Calculated properties

| Compound | Symmetry | System | Theory | Remark | Result |
|---|---|---|---|---|---|
| amorphous In-Ga oxide (In:Ga = 1:5) | - | O atom (bonded to 2 In and 2 Ga; 2.77 Å from the defect) at interstitial H (charge -1; as H on metal; nearest metals Ga at 1.6 Å, Ga at 2.1 Å, In at 2.9 Å, Ga at 3.0 Å and Ga at 3.0 Å) | HSE06 on r²SCAN geometries | such values missed their lab check; a learned potential made the glass; usually not the lowest form at this charge | ¹⁷O quadrupolar coupling constant C_Q -2.13 MHz |
| ordered Ga0.5Al0.5Sb | P-4m2 | chromium substitutional on gallium (Cr_Ga), an ordered alloy | r²SCAN+rVV10 with HSE06 band edges | spin-orbit coupling matters here, and is left out; less sure for a partly filled d or f shell; a charge may not be stable; this method missed its lab check | (1-/2-) double acceptor level above the valence band 1.09 eV; (1-/2-) double acceptor level below the conduction band 0.00 eV |
| gaseous NiMe2(cod) | - | name: (1,5-cyclooctadiene)dimethylnickel | G0W0@ωB97X-D3(BJ)//ωB97X-D3(BJ) | not checked against measurements | IE of occupied level 1, numbered from the top with degenerate levels merged 7.3 eV; IE of occupied level 2, numbered from the top with degenerate levels merged 7.4 eV; IE of occupied level 3, numbered from the top with degenerate levels merged 7.8 eV; IE of occupied level 4, numbered from the top with degenerate levels merged 8.0 eV; IE of occupied level 5, numbered from the top with degenerate levels merged 8.2 eV; IE of occupied level 6, numbered from the top with degenerate levels merged 8.5 eV |
| Ni3Al | Pm-3m | sulfur interstitial defect (S_i), under 1 bar each of H2S and H2, if no compound forms | r2SCAN | not checked against measurements; run without spin, though r2SCAN would give the crystal moments | log10 of the sulfur solubility (atoms per host atom) at 100 °C -23.4; log10 of the sulfur solubility (atoms per host atom) at 400 °C -14.6; log10 of the sulfur solubility (atoms per host atom) at 800 °C -10.4 |